| Compound | Symmetry | Functional | ρ_calc [g/cm^3] | E_hull (compound itself excluded from the hull) [meV/atom] | Cohesive energy E_c [eV/atom] | D(E_F) [per eV per atom] |
|---|---|---|---|---|---|---|
| TiCu2P2 (titanium copper phosphide) | P-3m1, #164 | r2SCAN meta-GGA | 5.53 | -4 | 4.46 | 0.18 |